formula & space group & system & method & remark & result \\
\hline
exchange reaction CuI(g) + AlCl3(g) → CuCl(g) + AlCl2I(g) & - & - & PW6B95-D3(BJ)//ωB97X-D3(BJ) & not checked against measurements & Δ$_{r}$H(298 K) 55.8 kJ mol⁻¹ \\
monoclinic HfO$_{2}$ & No. 14 & oxygen vacancy (V$_\text{O}$), on the O site with 4 Hf neighbours at a mean 2.20 Å, net spin 1 μB at charge -1 and 2 μB at charge -2 & DD-r²SCAN & the spin is unsure; such values missed their lab check & vertical optical transition energy for electron ionization at q = -2 1.20 eV \\
a-In–Ga–Zn–O with cation ratio In:Ga:Zn = 2:2:1 & - & O atom (bonded to 4 In and 1 Ga; 3.06 Å from the defect) at interstitial H (charge -1; as H on metal; nearest metals Zn at 1.6 Å, In at 2.1 Å, Ga at 2.7 Å, In at 2.8 Å and In at 3.3 Å) & r2SCAN & such values missed their lab check; a learned potential made the glass; usually not the lowest form at this charge; includes a lasting rearrangement of the glass & ¹⁷O quadrupolar coupling constant C_Q 2.21 MHz; quadrupolar asymmetry parameter η$_{Q}$ 0.49 \\
7.6×10²⁰ cm⁻³ Al-doped SiC (polytype 3C, F-43m, Si-site dopant fraction 1.56%) & - & periodic array of neutral dopants, at the undoped r2SCAN lattice, no spin-orbit coupling & LAK on r²SCAN geometries & not checked against measurements & VBM energy of the doped crystal relative to the pristine VBM, after alignment at the host cores 0.073 eV; remaining spectral weight at the top of the valence band 90 %; aluminum character of the valence band edge 1.9 %; shift of the conduction band minimum on doping, referenced to the host atomic cores 0.038 eV; band-unfolding weight of the CBM state 100 %; CBM weight on Al 0.7 % \\
(2×2)-O/Ru(0001) (0.25 ML, hcp hollow) & - & C atom (bonded to 3 C and Ru; one of 2 alike) of intact adsorbed tricarbonyl(2,3-dimethylbutadiene)ruthenium, coverage 0.99 per nm² & PBEsol ΔSCF on r²SCAN+rVV10 geometries & not checked against measurements; at best metastable, as a reacted form is lower & core-level C 1s binding-energy shift (relative to C bonded to 3 C and Ru in gaseous Ru(dmbd)(CO)3, after adding the adsorbate-free surface's work function) -0.88 eV \\
pristine (110) facet of W & - & ordered monolayer of the alcohol C18H38O (R-OH → RO* + ½ H2, R = octadecyl), 4.04 molecules per nm², 2 per cell & optB88-vdW on rev-vdW-DF2 geometries & not checked against measurements & SAM formation energy per molecule vs the unfunctionalized surface and gas-phase precursor (negative if exothermic) -3.64 eV \\
β-Si$_{3}$N$_{4}$(0001) termination carrying 6.0 NH$_{2}$ + 6.0 NH per nm² & - & C atom (in C8H8O2Ru; bonded to H, 2 C and Ru; C-C 1.43 to 1.51 Å, C-Ru 2.23 Å; one of 2 alike) of the adsorbed product of the step Ru(chd)(CO)3 → Ru(chd)(CO)2* + CO (chd = 1,3-cyclohexadiene), coverage 0.67 per nm² & HSE06 ΔSCF on r²SCAN+rVV10 geometries & its lab check passed, but had no case like this; the product may have lower forms & C 1s binding energy (referenced to the vacuum level of the adsorbate-free surface, calibrated to one measured line) 287.99 eV \\
otherwise hydrogen-covered 4H-SiC(0001) & - & reaction SiH3* → SiH3(g) (desorption of a radical) at a surface Si atom, a neighbouring Si bears H, 0.98 nm² cell & r²SCAN+rVV10 & not checked against measurements & energy cost of desorption 3.06 eV \\
C diffusion into the Si-terminated IrSi(011) surface & - & axes b < a < c, 1.3 C atoms/nm², from its most stable site on the surface to that up to 2.15 Å deep & BEEF-vdW on rescaled rev-vdW-DF2 geometries & not checked against measurements & overall barrier height excluding zero-point energy 1.59 eV \\
F on O's site in amorphous InGaZnO4 (cooled at 3 K/ps) & - & at an O site originally bonded to Ga at 1.88 Å, Zn at 2.02 Å, Zn at 2.10 Å, In at 2.29 Å & HSE06 (relaxed in HSE06) & a learned potential made the glass; not checked against measurements; one site in one model; the ion has left its site, so it's more like an interstitial near a neutral vacancy & (−/+) level's depth below the conduction band minimum -0.72 eV \\
WC & No. 187 & boron atoms randomly occupying carbon lattice sites, 2.9 per 100 lattice sites, or 6% of the C sites & LDA on PBEsol geometries & - & N(E$_{F}$) 0.21 states/(eV atom) \\
H$_{2}$S on amorphous SiO$_{2}$ with 4.1 OH/nm² & - & coverage 0.69 per nm², intact & r²SCAN+rVV10 & one small patch, and a learned potential made the glass; the surface is metastable, as it has a lower form & surface distortion energy 0.03 eV; molecular deformation energy on adsorption 0.00 eV; interaction energy (E$_{int}$) of the distorted fragments, adsorbate and surface -0.53 eV; nonlocal dispersion component of E$_{ads}$ -0.13 eV; zero-point energy change upon adsorption (ΔZPE) 0.06 eV; harmonic wavenumber of the highest-frequency adsorbate mode 2687 cm-1 \\